Simulation summary

Al4B2N2As3P (P1) / LAK (remark: doubtful: it includes the strain energy of another functional's geometry) / Al2BNP2–Al2BNAs2 mixing energy (Cm endmembers as reference): -1.325 meV atom⁻¹